First-principles data

We ran r2SCAN+rVV10 on a-Ta–Si–Hf–O (13.7 at.% Ta, 9.6 at.% Si, 7.8 at.% Hf and 68.9 at.% O) (remark: a learned potential made the glass) and found that its harmonic phonon specific heat at 500 K is 0.406 J/(g K) and its harmonic phonon specific heat at 600 K is 0.424 J/(g K).

We ran r2SCAN+rVV10 on a-In–Sn–O (36.2 at.% In, 3.1 at.% Sn and 60.6 at.% O) (remark: a learned potential made the glass) and found that its harmonic phonon specific heat at 100 K is 0.163 J/(g K), its harmonic phonon specific heat at 150 K is 0.237 J/(g K), its harmonic phonon specific heat at 200 K is 0.292 J/(g K), its harmonic phonon specific heat at 250 K is 0.332 J/(g K), its harmonic phonon specific heat at 300 K is 0.360 J/(g K) and its harmonic phonon specific heat at 400 K is 0.395 J/(g K).